Computed values

Ag2PdSn [F-43m] / GGA-PBEsol / density of states within about 0.2 eV of the Fermi energy 0.332 states/eV per atom / average band velocity magnitude at E_F 10.08 10⁵ m/s
ScGa2AlN4 [Cmmm], at the lattice parameters of ScIn2AlN4 / GGA-PBE (remark: doubtful) / density of states within about 0.2 eV of the Fermi energy 0.040 states/eV per atom